Computed values

RbTlIn2I4 (P2/m)
functional: PET-MAD-S 1.6 (machine-learned potential)
bulk modulus: 14 GPa

HfTi9Ge6 (P312), substitutional arsenic impurity at the germanium site, 1/12 substitution
functional: r2SCAN
density of states within about 0.4 eV of the Fermi level: 0.694 states/eV per atom